Computed values

r²SCAN gives intermetallic SrMg$_3$Al [P2$_1$/m, no. 11] an ε″ (interband, 0.5 eV) of 72, an ε″ (interband, 0.75 eV) of 49, an ε″ (interband, 1 eV) of 33, an ε″ (interband, 1.25 eV) of 26, an ε″ (interband, 1.5 eV) of 26 and an ε″ (interband, 2 eV) of 25. r²SCAN predicts that Ba$_2$Pd$_6$CuSi (barium palladium copper silicide) [C2/m, no. 12] has an ε″ (interband, 0.5 eV) of 25, an ε″ (interband, 0.75 eV) of 18, an ε″ (interband, 1 eV) of 17, an ε″ (interband, 1.25 eV) of 17, an ε″ (interband, 1.5 eV) of 20 and an ε″ (interband, 2 eV) of 19. r²SCAN gives W2Rh4Pt3 [C2/m] an ε″ (interband, 0.5 eV) of 162, an ε″ (interband, 0.75 eV) of 90, an ε″ (interband, 1 eV) of 64, an ε″ (interband, 1.25 eV) of 49, an ε″ (interband, 1.5 eV) of 47 and an ε″ (interband, 2 eV) of 37. r²SCAN gives CuAuTeSe$_3$ [P2$_1$/m, no. 11] an ε″ (interband, 3 eV) of 10 and an ε″ (interband, 5 eV) of 6.9. r²SCAN gives Yb$_3$AuIn$_3$Ge$_2$ (ytterbium gold indium germanide) [P-62m, no. 189] an ε″ (interband, 3 eV) of 19 and an ε″ (interband, 5 eV) of 5.2. r2SCAN+rVV10 gives Sc6Bi5Te [C2/m] an ε″ (interband, 3 eV) of 15 and an ε″ (interband, 5 eV) of 8.3. r²SCAN predicts that D019 Ti$_3$In has an ε″ (interband, 0.5 eV) of 87, an ε″ (interband, 0.75 eV) of 63, an ε″ (interband, 1 eV) of 50, an ε″ (interband, 1.25 eV) of 29, an ε″ (interband, 1.5 eV) of 18 and an ε″ (interband, 2 eV) of 20. r²SCAN predicts that La2Sc2Si2O [I4/mmm] has an ε″ (interband, 3 eV) of 11 and an ε″ (interband, 5 eV) of 6.9. r²SCAN predicts that intermetallic NiZn$_2$In [Cmcm, no. 63] has an ε″ (interband, 3 eV) of 19 and an ε″ (interband, 5 eV) of 4.8. r²SCAN predicts that Ba$_2$Pd$_6$BiAs (barium palladium bismuth arsenide) [R-3m, no. 166] has an ε″ (interband, 0.5 eV) of 50, an ε″ (interband, 0.75 eV) of 27, an ε″ (interband, 1 eV) of 13, an ε″ (interband, 1.25 eV) of 12, an ε″ (interband, 1.5 eV) of 16 and an ε″ (interband, 2 eV) of 17. r²SCAN gives pyrite-type RhO$_2$ an ε″ (interband, 3 eV) of 7.3 and an ε″ (interband, 5 eV) of 13. r²SCAN gives NbRhP$_2$ (niobium rhodium phosphide) [Pnma, no. 62] an ε″ (interband, 0.5 eV) of 58, an ε″ (interband, 0.75 eV) of 40, an ε″ (interband, 1 eV) of 34, an ε″ (interband, 1.25 eV) of 23, an ε″ (interband, 1.5 eV) of 17 and an ε″ (interband, 2 eV) of 15. r²SCAN gives HfCuGe$_2$ (hafnium copper germanide) [P4/nmm, no. 129] an ε″ (interband, 3 eV) of 15 and an ε″ (interband, 5 eV) of 12. r²SCAN predicts that Rh$_3$PtGe$_4$ (rhodium platinum germanide) [Pm, no. 6] has an ε″ (interband, 3 eV) of 16 and an ε″ (interband, 5 eV) of 12. r²SCAN gives intermetallic TiV$_2$Co [Immm, no. 71] an ε″ (interband, 3 eV) of 24 and an ε″ (interband, 5 eV) of 8.8. r²SCAN gives MgPd6In [I4mm] an ε″ (interband, 3 eV) of 10 and an ε″ (interband, 5 eV) of 5.1. r²SCAN predicts that intermetallic WMoMn$_4$ [F-43m, no. 216] has an ε″ (interband, 0.5 eV) of 80, an ε″ (interband, 0.75 eV) of 51, an ε″ (interband, 1 eV) of 44, an ε″ (interband, 1.25 eV) of 43, an ε″ (interband, 1.5 eV) of 40 and an ε″ (interband, 2 eV) of 31. r²SCAN gives ZrIrAs [Imm2] an ε″ (interband, 0.5 eV) of 46, an ε″ (interband, 0.75 eV) of 31, an ε″ (interband, 1 eV) of 24, an ε″ (interband, 1.25 eV) of 22, an ε″ (interband, 1.5 eV) of 16 and an ε″ (interband, 2 eV) of 17. r²SCAN predicts that LaNiRhP$_2$ (lanthanum nickel rhodium phosphide) [P4/nmm, no. 129] has an ε″ (interband, 3 eV) of 15 and an ε″ (interband, 5 eV) of 11. r²SCAN predicts that intermetallic Ca$_3$Zn$_3$Ga$_8$ [Immm, no. 71] has an ε″ (interband, 0.5 eV) of 81, an ε″ (interband, 0.75 eV) of 44, an ε″ (interband, 1 eV) of 33, an ε″ (interband, 1.25 eV) of 35, an ε″ (interband, 1.5 eV) of 34 and an ε″ (interband, 2 eV) of 32. r²SCAN predicts that intermetallic Ca$_2$Cu$_3$Al$_2$ [C2/m, no. 12] has an ε″ (interband, 3 eV) of 7.1 and an ε″ (interband, 5 eV) of 5.1. r2SCAN+U predicts that Sr$_3$Mn$_2$O$_5$Cl$_2$ [I4/mmm, no. 139] has an ε″ (interband, 0.5 eV) of 3.5, an ε″ (interband, 0.75 eV) of 5.3, an ε″ (interband, 1 eV) of 4.2, an ε″ (interband, 1.25 eV) of 1.3, an ε″ (interband, 1.5 eV) of 0.11 and an ε″ (interband, 2 eV) of 2.3. r²SCAN gives intermetallic Hf$_4$PdZn [Cmmm, no. 65] an ε″ (interband, 3 eV) of 18 and an ε″ (interband, 5 eV) of 8.8. r²SCAN gives intermetallic HfZrCuIn [P4mm, no. 99] an ε″ (interband, 0.5 eV) of 76, an ε″ (interband, 0.75 eV) of 61, an ε″ (interband, 1 eV) of 40, an ε″ (interband, 1.25 eV) of 29, an ε″ (interband, 1.5 eV) of 27 and an ε″ (interband, 2 eV) of 14.